Computed values

| Formula | Space group | Case | Method | Remark | Substitution energy [eV] |
|---|---|---|---|---|---|
| In3NP2 | I-4m2, no. 119 | Te_P defect, 1/10 substitution | MACE-MPA-0 (machine-learned potential) | - | 0.1 |
| Sc2Al3N5 | Imm2, no. 44 | C_N defect (next to 4 Al), 1/25 substitution | r2SCAN+rVV10 | doubtful: it includes the strain energy of another functional's geometry | 4.7 |
| InGa3N2As2 | R3m, no. 160 | C_N defect (next to 3 Ga and 1 In), 1/8 substitution | r2SCAN+rVV10 | doubtful | 0.9 |
| Pd6Ge2Sb | P31m, no. 157 | Al_Sb defect, 1/6 substitution | PET-OMat-S (machine-learned potential) | - | -1.2 |
| Mg2Cd3S4Se | Imm2, no. 44 | Te_S defect (site 2 of 4), 1/20 substitution | hybrid DFT (HSE06) | - | 0.6 |
| Sr2SbSnAs | P-1 | Se substituting for As, 1 in 6 | MACE-MPA-0+D3(BJ) (machine-learned potential) | - | -1.4 |
| HgZnS2 | Pna2_1, no. 33 | As_S defect (site 1 of 2), 1/16 substitution | MS0 | doubtful: it includes the strain energy of another functional's geometry | 1.9 |
| ZnAlSiN3 | P1, no. 1 | B_Al defect, 1/6 substitution | vdW-DF2 | doubtful: it includes the strain energy of another functional's geometry | 2.5 |
| Ba2Sc2O5 | Pbam | Pb substituting for Ba, 1 in 8 | PET-OMat-S (machine-learned potential) | - | 3.5 |
| BaAgBi | P6_3/mmc, no. 194 | Cs_Ba defect, 1/8 substitution | GAM | - | 1.2 |
| beta-SrGeP2O8 | - | Ga_Ge defect, 1/4 substitution | DFT (PBEsol) | - | 1.2 |
| Pd2In3 | P-3m1, no. 164 | Mo_In defect (11-fold site), 1/18 substitution | hybrid DFT (HSE06) | doubtful: it includes the strain energy of another functional's geometry | 2.7 |